Computed values

Compound & Space group & Case & Functional & Result \\
\hline
Hf2TiCoV4Ge4 & Amm2 & P = 10 GPa & r2SCAN meta-GGA & lattice constant a 5.046 Å; lattice constant b 5.048 Å; lattice constant c 13.79 Å; density 9.057 g/cm³; mean distance to the nearest neighbour 2.539 Å; shortest distance from Hf to its first shell of neighbours 2.579 Å \\
ScZrRh6 & P4/mmm & - & r2SCAN meta-GGA & lattice constant a 5.537 Å; lattice constant c 3.911 Å; density 10.44 g/cm³; mean distance to the nearest neighbour 2.760 Å \\